First-principles data

W$_5$Mo$_4$ (I4/mmm, #139) / HSEsol / density of states within about 0.2 eV of the Fermi energy 0.370 states/eV per atom
BeZn$_2$S$_3$(010) (Imm2, #44), 21.9 Å thick film / MGGAC / calculated E$_g$ 3.76 eV
InGa$_5$P$_2$As$_4$ (Pmm2, #25) / HSE06 hybrid DFT / calculated largest spacing between adjacent energy levels near the Fermi level 1.401 eV / calculated E$_{gap}$ (HOMO-LUMO) 1.401 eV
ZrPt$_6$Ag (P4/mmm, #123), neutral platinum-on-silver antisite, 32-atom simulation cell / r2SCAN meta-GGA / mean outward NN displacement Δr around the defect -0.023 Å / maximum host-atom displacement 0.057 Å